Calculated properties

Within r²SCAN, nitrogen at the oxygen position (N_O) in rhombohedral LAO [R-3c, rhombohedral] (μ_tot(q = +2) = 1 μB, μ_tot(q = +1) = 2 μB, q = +1 in a metastable atomic configuration) (remark: one charge is never the lowest (negative U); a lower electronic state was found; such barriers missed their lab check, and real ones can be far lower) is found to have a classical thermal barrier for hole capture from the 1D configuration-coordinate model, starting charge state +1 of 1.44 eV. Within HSE06+D3(BJ), a near-interface hydrogen interstitial in a-HfO2/ML-WSe2 (0.4 Å into the monolayer WSe2 from interface 2, bonded to 1 O at charge +1, bonded to 2 Hf at charge -1, Fermi level at the VBM of monolayer WSe2, against H2 molecules) (remark: one site in one model; its depth differs with its charge; not checked against measurements) is found to have an E_f (q = -1) of 2.08 eV. Within rev-vdW-DF2, an ordered monolayer of the carboxylic acid C7H6O2 (R-COOH → RCOO* + ½ H2, R = phenyl) on bare WC(0001), ending in W (4.55 molecules per nm², 2 per cell) (remark: this kind of calculation missed its lab check; such changes were mostly too negative) is found to have a work function shift ΔΦ on coating of -1.86 eV. Within HSE06, an O vacancy with added H near the interface of amorphous Al2O3 on ZnO(11-20) (at a depth of 0.5 Å in amorphous Al2O3 from interface 1) (remark: one site in one model; the passivant doesn't stay bonded at the defect; its depth differs with its charge) is found to have a total spin magnetization in charge state +3 of 0.00 μ_B, a d_min of the H atom (bond to O, q = +3) of 0.979 Å and an IAO charge of the H atom, charge state +3 of 0.39 e. As on Al's site in wurtzite AlN [P63mc] (net spin 1 μB at charge -1 and 0 μB at charge -2) was studied in HISS (remark: one charge is never the lowest (negative U); such values missed their lab check), where its vertical emission energy for radiative capture of an electron by the defect in charge state -1 equals 0.58 eV, its Franck-Condon photoionization energy for electron release from charge -2 equals 2.65 eV, its vertical emission energy for recombination of a valence band hole with the defect in charge state -2 equals 3.97 eV and its vertical hole photoionization energy of the defect in charge state -1 equals 6.04 eV. Within r²SCAN, an In atom (bonded to 6 O; 3.78 Å from the defect) at interstitial H (charge -1; as a hydroxyl; nearest metals In at 2.7 Å, In at 2.8 Å, In at 2.8 Å, In at 3.0 Å and In at 3.0 Å) in a-InGaZnO (In:Ga:Zn = 10:1:1) (remark: not checked against measurements; a learned potential made the glass; metals trap two of the electrons, and in HSE06 such forms are almost never as stable as charge +1; includes a lasting rearrangement of the glass; without the cell's charged background, about 0.2 eV higher per unit of positive charge; with the core hole its sign may differ) is found to have an initial-state In 1s core-level shift (CLS) from the mean In binding energy in the defect-free film of -0.49 eV and an initial-state In 1s core-level binding energy shift relative to the same atom in the defect-free structure of 0.09 eV. Within r2SCAN ΔSCF on r2SCAN+rVV10 geometries, a C atom (bonded to 3 H and C; one of 6 alike) of intact adsorbed SiH2(NHtBu)2 on pristine molybdenum (110) substrate (at a coverage of 0.65/nm²) (remark: its lab check passed, but had no case like this; at best metastable, as a reacted form is lower) is found to have a C 1s BE (vs. EF, one-point calibration to experiment) of 284.66 eV. Within PBEsol ΔSCF on r2SCAN+rVV10 geometries, a surface Ir atom (bonded to 9 Ir, and to C of the adsorbate; 1.2 Å below the adsorbate-free surface's top heavy atom) beside intact adsorbed CpH on O-covered Ir(111) (0.25 ML, fcc sites, 2×2) (at a coverage of 0.98/nm²) (remark: its lab check passed, but had no case like this; a bond of the surface opens) is found to have an Ir 4f7/2 BE (vs. EF, one-point calibration to experiment) of 60.60 eV and an Ir 4f7/2 core-level shift with respect to the substrate line of -0.21 eV.